Simulation summary

amorphous indium gallium zinc oxide with an atomic ratio of In:Ga:Zn = 1:1:2, Ga atom (bonded to 4 O; 3.62 Å from the defect) at an O vacancy holding two H (charge +2; as one H on metal and a hydroxyl; the missing O was bonded to 1 In and 3 Zn; nearest metals Zn at 2.0 Å, Zn at 2.0 Å, In at 2.1 Å, Zn at 2.4 Å and Zn at 3.6 Å)
functional: DFT-r2SCAN
remark: such values missed their lab check; a learned potential made the glass; the sign means little, as η is near 1
C_Q(⁷¹Ga): -18.0 MHz
quadrupolar asymmetry: 0.90

Ru(cyclo[CCHCHCHCH])Cp adsorbed on Ru(10-11)
functional: r2SCAN+rVV10//rev-vdW-DF2
remark: the same calculation in rev-vdW-DF2 missed its lab check
E_f [reference phases: Ru(s), CH₄(g), H₂(g)]: 9.32 eV

wurtzite Al0.83Sc0.17N with Lu on 8.33% of the cation sites, stress-free, one quasi-random Al36Sc8Lu4N48 cell
functional: r2SCAN+rVV10
effective coordination number of nitrogen: 3.8
d_mean(N), bond length: 1.935 Å

Si-Cl bond scission (SiO₂ with Cl residue, cluster model: Si(OSiH₃)(OH)₂-Cl, etchant: HF₂⁻, solvent: water), explicit solvation by 3 further H2O, 1 mol dm⁻³ etchant, by an associative mechanism
functional: LC-ωPBE-D3(BJ)/SMD//B3LYP-D4
remark: this method missed its lab check; the change with temperature is unreliable
log10 of the pseudo-first-order Eyring rate constant per bond in s⁻¹ at 80 °C and 1 mol/L etchant: 5.9